According to rev-vdW-DF2, the reaction Al(CH3)3I* + MoO2I* → Al(CH3)2I* + MoO2(CH3)I* on Mo(321) (remark: this method missed its lab check; only an estimate, as no saddle converged; further bonds break past the saddle) has an activation energy relative to the separately adsorbed reactants of 1.14 eV. At the rev-vdW-DF2 level, the reaction CHCHCHCHCHO* + O* → CHCHCCHCHO* + OH* on Ru(0001) (remark: this method missed its lab check) shows an activation energy relative to the separately adsorbed reactants of 1.46 eV.